Simulation summary

At the r2SCAN+D3(BJ)-ATM level, cubic HfNF (F-43m) shows an average electron effective mass of 1.17 m_e.